Simulation summary

A neutral vacant In site (Va_In) (site 2 of 2) in bixbyite diindium trioxide (40-atom cell) was studied in LDA, where its net spin magnetisation per cell equals 3 μ_B and its max. atomic spin moment ms equals 0.346 μ_B.